Calculated properties

Calculations on outward migration of hydrogen at the Co/Si-terminated (110) surface of CoSi2 (1.2 H atoms/nm², from its most stable site 2.15 to 4.3 Å deep to that up to 2.15 Å deep) with r2SCAN+rVV10 on rescaled rev-vdW-DF2 geometries (remark: not checked against measurements; not the effective barrier, as the route passes a lower minimum that would trap the atom) yield an energy of the saddle point relative to the starting site (without zero-point energy) of 0.21 eV.

Calculations on Cl in-diffusion at Si-terminated TaSi2(10-12) (1.0 Cl atoms/nm², from its most stable site up to 2.15 Å deep to that 2.15 to 4.3 Å deep) with RPBE on rescaled rev-vdW-DF2 geometries (remark: not checked against measurements; a host atom moved far off its site; metastable, as a structure with a displaced host atom lies over 1 eV lower; the saddle leads to a state with a displaced host atom; not the effective barrier, as the route passes a lower minimum that would trap the atom) yield an energy of the saddle point relative to the starting site (without zero-point energy) of 1.51 eV.